DFT results

Ti₈Rh [I4/mmm, no. 139] by DFT (PBEsol) -> calculated E_gap 0.00 eV
ZrNb₃Si₂ [Fmm2, no. 42] by MACE-MPA-0 (machine-learned potential) -> E_form -0.65 eV per atom
Rb₃TcO₄ [I-42m, no. 121], -1% [100] uniaxial strain by mBJ -> average electron effective mass 3.20 m_0
CrRh₄ [I4/m, no. 87], ε_biax = -1% in the (001) plane by MACE-MPA-0 (machine-learned potential) -> E(ε) − E(0) 3.549 meV per atom, direction-averaged in-plane stress σip (positive for tension) -4.189 GPa
Ta3Sn [Pm-3n], at 8 GPa by M06-SX -> calculated E_gap 0.00 eV; vs lab value: Ta3Sn (A15, Pm-3n) at ambient pressure: band gap 0 eV (a metal, no gap)
IrCo5Ni4 [P3m1] by TM -> average DOS within approximately ±0.2 eV of the Fermi level 1.036 states/eV per atom, spin polarisation near the Fermi level -52.57 %, maximum spin magnetic moment on a single atom 1.838 μ_B
FePd2Co5 [I4/mmm], at 1.5 GPa by DFT (PBEsol) -> reflectance (589 nm) 71.39 %, index of refraction at 589 nm 2.495, optical extinction coefficient at a wavelength of 589 nm 4.762, index of refraction at 193 nm 1.093, optical extinction coefficient at a wavelength of 193 nm 1.897
B8 barium oxide, ε_biax = -3% in the (10-10) plane by HLE16 -> calculated E_gap 3.68 eV; vs lab value: unstrained BaO (NaCl structure, Fm-3m): band gap 3.98 eV (2 K, direct, at X)
Hf₄AlC₂Se [P-6m2, no. 187], ε_biax = -0.75% in the (0001) plane by r2SCAN meta-GGA -> εzz (z normal to the (0001) plane) 0.425 %
TaReTe₄ [Pmmn, no. 59] by r²SCAN+rVV10 -> calculated direct gap Eg,dir 0.852 eV
VWFe2Co8 [P-4m2] by r2SCAN meta-GGA (remark: doubtful) -> E_form 0.05 eV per atom
TiTa2Ge6 [C222] by BEEF-vdW -> atomic volume 16.3 Å3/atom